crystal & method & remark & ΔE_rxn (species adsorbed separately) [eV] \\
\hline
reaction Mo(N(CH3)2)2(NH3)* → Mo(N(CH3)2)2* + NH3* on Mo/N-terminated β-Mo2N(001) & optB88-vdW//rev-vdW-DF2 & this method puts whole depositions too far uphill; the program warned about an electronic state & -0.12 \\